Simulation summary

| Compound | Space group | Functional | Mean hole mass within the layers in r2SCAN [mₑ] |
|---|---|---|---|
| GeSiBr | No. 164 | r2SCAN | 0.37 |